Compound; Symmetry; Functional; Remark; Formation energy referenced to the Pna21 phases of ZnCl2 and MgCl2 [meV/atom]
Mg3ZnCl8; P1; HSEsol; doubtful: it includes the strain energy of another functional's geometry; 0.379
MgZnCl4; Pc; HSEsol; doubtful: it includes the strain energy of another functional's geometry; 0.759